First-principles data

| Crystal | Theory | Net moment [μB per atom] |
|---|---|---|
| B2 CoTi | PBE | 0.43 |